Computed values

Formula; Space group; Theory; Bulk modulus [GPa]
trigonal RbGaBiH; P3m1; PET-MAD-S 1.6+D3(BJ) (machine-learned potential); 26